First-principles data

Within HSE, an O atom (bonded to 1 H at 1.00 Å, 1 Ga at 2.02 Å and 2 In at 2.18 to 2.44 Å; bonded to the added H; 3.0 Å into the amorphous In3GaZn2O8 from the interface) at an O vacancy with added 2 H (charge +4; 2.1 Å into the amorphous In3GaZn2O8 from the interface) in a stack of amorphous HfO2 on an amorphous In3GaZn2O8 substrate (remark: one small model of the interface; includes a wider rearrangement of the stack; the passivant doesn't stay bonded at the defect) is found to have an intrinsic-atomic-orbital (IAO) charge of O (ground state) of -0.74 e.